DFT results

Calculations on CH3O adsorbed on the (0001) face of ruthenium after preadsorption of 1.9 C5H4CH3 groups per nm² (1.59 nm² cell) with rev-vdW-DF2 (remark: this method missed its lab check on clean surfaces) yield an E_form (ref. CH4(g), H2O(g), H2(g)) of 0.43 eV.
Calculations on O interstitial in amorphous In2O3 (at a site where it rests at charge 0 as a peroxide ion, with O bonded to In at 2.16 Å, In at 2.22 Å, and O bonded to In at 2.11 Å, In at 2.33 Å, In at 2.53 Å, Fermi level at the conduction band minimum, against ½O2) with DFT-HSE06 (remark: a learned potential made the glass; not checked against measurements, and a related check on crystals missed; a single hole may be bound too weakly; one site in one model) yield a charged-state formation energy (q = -1) of 0.46 eV.